Q: What does PBEsol+U give for Yb₂Ba₃O₅Te (No. 123) (remark: has imaginary modes; without LO-TO splitting)?
A: The highest zone-center phonon frequency is 681 cm-1.